We ran MACE-MPA-0 (machine-learned potential) on Co$_4$NiPt$_4$Cu intermetallic (#8) (at 1.5 GPa) and found that its atomic volume is 13.1 Å³/atom.
We ran PET-OMat-S (machine-learned potential) on ordered Sr$_{2.5}$Ca$_{0.5}$Li$_2$ (#123) and found that its single-crystal elastic constant C44 is 8.82 GPa, its polycrystalline Poisson's ratio ν (Hill average) is 0.285, its polycrystalline longitudinal sound velocity is 3.142 km s⁻¹, its S-wave velocity of the polycrystalline material is 1.722 km s⁻¹ and its elastic Debye temperature θ$_D$ is 166.9 K.
When MgCdZn4Se6 (P3m1) is calculated with DFT (r2SCAN), the CBM effective mass is 0.13 mₑ.
We ran MACE-MPA-0 (machine-learned potential) on Sn$_7$Si$_2$C$_3$ (#156) (at 6 GPa) (remark: doubtful: it relaxed to a cell whose proportions differ from the given one's by over 8%) and found that its atomic volume is 19.5 Å³/atom.